First-principles data

crystal, symmetry, functional, result
YPtGe, Cmc21, r2SCAN meta-GGA, net magnetization 0.00 μB per atom
AlMn₃Sc₂, "P6₃/mmc, hexagonal", r2SCAN meta-GGA, enthalpy of formation -0.27 eV/atom
CuMnSi₂Sr₂, "P4/nmm, tetragonal", r2SCAN meta-GGA, enthalpy of formation -0.40 eV/atom
CrLaNaO₆Os, "P2₁, monoclinic", r2SCAN+U, ρ_calc 7.17 g/cm3; energy relative to competing phases 16 meV per atom